Calculated properties

an extra Ag atom in amorphous SiO2 with one OH group to six Si, charge 0, mean over cells | DFT-r2SCAN (remark: not checked against measurements; the glass is a bond-switching model; a lower path may be missing) | overall barrier to travel 10 Å from the most stable position 0.88 eV
an extra Co atom in amorphous La2O3, charge +1, mean over cells | HSE06 on r2SCAN geometries (remark: not checked against measurements; a learned potential made the glass; the glass settles at the lowest site, which raises the barrier; a lower path may be missing) | overall barrier to travel 10 Å from the most stable position 2.87 eV
an extra Sn atom in amorphous Zr2Al2O7, charge +2, mean over cells | DFT-r2SCAN (remark: not checked against measurements; a learned potential made the glass; a lower path may be missing) | overall barrier to travel 10 Å from the most stable position 4.26 eV
an extra Rh atom in amorphous Ge2As3Se5, charge 0, mean over cells | DD-PBE0 on r2SCAN geometries (remark: not checked against measurements; a learned potential made the glass; charge or spin leaves the guest in some cells; the guest binds to a flaw of the glass in some cells; the glass settles at the lowest site, which raises the barrier) | overall barrier to travel 10 Å from the most stable position 1.58 eV